Computed values

Q: What does GGA-PBEsol give for neutral gallium on the phosphorus site in ordered GaP0.4As0.6 (space group Cm) (30-atom cell, from the pure elements) (remark: doubtful: it relaxed to a cell whose proportions differ from the given one's by over 8%)?
A: The ΔEf is 2.1 eV.

Task: estimate the GGA-PBEsol result for a neutral Ni-on-Hf antisite in HfPdNi2Ge2 (space group P4mm) (24-atom cell, from the pure elements).
Answer: ΔEf 1.3 eV

Q: What does rev-vdW-DF2 give for neutral tungsten on the molybdenum site (site 1 of 2) in ordered W0.25Mo0.75Te2 (space group Imm2) (24-atom cell, from the pure elements)?
A: The ΔEf is 0.6 eV.

Task: estimate the GGA-PBE result for neutral interstitial nitrogen in fcc magnesium (27-atom cell, from the pure elements) (remark: doubtful: it includes the strain energy of another functional's geometry).
Answer: ΔEf -1.5 eV

Q: What does SevenNet-0 (machine-learned potential) give for neutral phosphorus on the silver site in Sr2AgAuP2 (space group P-6m2) (24-atom cell, from the pure elements)?
A: The ΔEf is 0.4 eV.

Task: estimate the PW91 result for a neutral magnesium vacancy (site 2 of 2) in Mg2CdZnO4 (space group P3m1) (32-atom cell, from the pure elements) (remark: doubtful: it includes the strain energy of another functional's geometry).
Answer: ΔEf 8.5 eV

Task: estimate the MACE-MPA-0+D3(BJ) (machine-learned potential) result for neutral gallium on the arsenic site (site 4 of 4) in In3Ga3As4Sb2 (space group P1) (24-atom cell, from the pure elements).
Answer: ΔEf 1.0 eV

Task: estimate the DFT-LDA result for a neutral Ge-on-Si antisite (site 2 of 10) in Ge2Si5 (space group Cm) (42-atom cell, Si-rich) (remark: doubtful: it includes the strain energy of another functional's geometry).
Answer: ΔEf 0.0 eV

Q: What does optB88-vdW give for a neutral Sb vacancy (next to 6 Se) in Sb2Se2Te (space group R3m) (35-atom cell, from the pure elements)?
A: The ΔEf is 2.1 eV.

Q: What does optB88-vdW give for a neutral thorium interstitial in ThRhSi3 (space group I4mm) (25-atom cell, from the pure elements) (remark: doubtful: it includes the strain energy of another functional's geometry)?
A: The ΔEf is 7.5 eV.

Q: What does GGA-PBEsol give for a neutral Ce vacancy in CeNi2GaAs (space group I4mm) (25-atom cell, from the pure elements)?
A: The ΔEf is 4.1 eV.

Q: What does PBE+D3(BJ) give for a neutral zirconium vacancy in HfZrSe2Te2 (space group Pm) (24-atom cell, from the pure elements)?
A: The ΔEf is 4.9 eV.

Task: estimate the r2SCAN meta-GGA result for a neutral potassium vacancy (site 1 of 2) in K2O6BrCl (space group R3m) (70-atom cell, from the pure elements).
Answer: ΔEf 5.6 eV

Q: What does PET-MAD-S 1.6 (machine-learned potential) give for a neutral Ge-on-C antisite (next to 1 Si) in Sn2Si3C4Ge (space group P3m1) (40-atom cell, from the pure elements)?
A: The ΔEf is 3.3 eV.

Q: What does PET-OMat-S (machine-learned potential) give for a neutral germanium vacancy in Si2CGe (space group P3m1) (36-atom cell, from the pure elements)?
A: The ΔEf is -0.9 eV.

Q: What does GGA-PBEsol give for neutral germanium on the molybdenum site in WMoGeSi3 (space group P4mm) (24-atom cell, from the pure elements)?
A: The ΔEf is 5.5 eV.

Task: estimate the GGA-PBE result for a neutral C vacancy in HfNbCN (space group R3m) (28-atom cell, from the pure elements) (remark: doubtful: it includes the strain energy of another functional's geometry).
Answer: ΔEf 1.7 eV

Task: estimate the MACE-MPA-0+D3(BJ) (machine-learned potential) result for neutral interstitial hydrogen in gallium selenide (GaSe) (space group P-6m2) (32-atom cell, Se-rich).
Answer: ΔEf 0.9 eV

Q: What does GGA-PBEsol give for a neutral hafnium vacancy (next to 3 C and 3 N) in Hf3CN2 (space group P-3m1) (under +0.8% of biaxial strain in the (0001) plane ({111} on the underlying cubic axes), 24-atom cell, from the pure elements) (remark: doubtful: it includes the strain energy of another functional's geometry)?
A: The ΔEf is 5.1 eV.

Task: estimate the GGA-PBE result for a neutral carbon vacancy (4-fold site) in SnSi2C3 (space group Imm2) (30-atom cell, from the pure elements).
Answer: ΔEf 1.8 eV

Q: What does GGA-PBE give for a neutral oxygen vacancy (site 1 of 3) in ordered Ge0.25Si0.75O2 (space group C2/m) (36-atom cell, from the pure elements) (remark: doubtful: it includes the strain energy of another functional's geometry)?
A: The ΔEf is 4.8 eV.

Task: estimate the optB86b-vdW result for a neutral Li interstitial in Sc2Ga2SiO8 (space group C2/m) (39-atom cell, from the pure elements) (remark: doubtful: it includes the strain energy of another functional's geometry).
Answer: ΔEf -0.3 eV

Task: estimate the r2SCAN meta-GGA result for a neutral W vacancy (next to 6 S) in WMoSe2S2 (space group P3m1) (36-atom cell, from the pure elements) (remark: doubtful: it includes the strain energy of another functional's geometry).
Answer: ΔEf 5.6 eV

Q: What does PET-MAD-S 1.6 (machine-learned potential) give for a neutral S vacancy (next to 1 Cu and 3 Zr) in LiCuZr4S8 (space group I-4m2) (28-atom cell, from the pure elements)?
A: The ΔEf is 4.6 eV.